Calculations on the Cs2F6RuTl(110) surface in Fm-3m (9.8 Å film) with r2SCAN yield an ionization potential of 3.96 eV.
With HISS, we obtain for a film, in (11-20) orientation, of As2BeK2Rb2 (about 8 Å thick (on the ordered crystal's own axes), with Mg for the outermost Be) an ionization potential of 3.26 eV.
With r2SCAN, we obtain for the Ni3O6Tl(010) surface in C2/m (16.9 Å film) an ionization potential of 5.76 eV.
Calculations on the As3BiSe6(010) surface in P21/m (7.7 Å film) with PBEsol yield an ionization potential of 5.28 eV.
With SG4, we obtain for the (100) surface of Zn2CdTe3 in Cmc21 (6.6 Å film) an ionization potential of 5.47 eV.
Calculations on the AgScTe2(001) surface in P-421m (13.7 Å film) with HSE06 yield an ionization potential of 5.49 eV.
With HISS, we obtain for the CdHg2Se3(010) surface in Cc (19.5 Å film) an ionization potential of 6.09 eV.
With LDA, we obtain for the (010) surface of Ag2CdSiSSe3 in Cm (12.2 Å film) an ionization potential of 5.73 eV.
With HSE06+D3, we obtain for a free-standing 2D crystal of P2PdS6 in C2 (3 layers) an ionization potential of 6.74 eV.
With r2SCAN, we obtain for the (11-20) surface of CsCaInBr6 in P312 (3.6 Å film) an ionization potential of 6.64 eV.
With HISS, we obtain for the Al2CaSe4(100) surface in I422 (14.9 Å film) an ionization potential of 7.14 eV.
Calculations on a sheet of SnPtS3Se in Cm (2 layers) with LDA (remark: doubtful) yield an ionization potential of 6.39 eV.
With HSE06, we obtain for the AsGePZn(010) surface in Cc (15.7 Å film) an ionization potential of 5.56 eV.
Calculations on the Se2TeZn3(10-10) surface in P63mc (7.1 Å film) with LDA yield an ionization potential of 5.39 eV.
Calculations on the (11-20) surface of CsNaCd2Sb2 in P-3m1 (4.8 Å film) with r2SCAN yield an ionization potential of 3.71 eV.
Calculations on the (010) surface of FeP4 in C2221 (10.1 Å film) with HISS yield an ionization potential of 5.12 eV.